DFT results

* Sc2Pt2BiSb [F-43m, #216], start: HSE06: G0W0@HSE06 smallest direct quasiparticle gap from G0W0 on top of HSE06 0.34 eV, smallest vertical gap relative to the band gap Eg, both from HSE06-based G₀W₀ 0.00 eV
* ZnGa2ON2 [P3m1], start: HSE06: G0W0@HSE06 smallest direct quasiparticle gap from G0W0 on top of HSE06 2.86 eV, smallest vertical gap relative to the band gap Eg, both from HSE06-based G₀W₀ 0.00 eV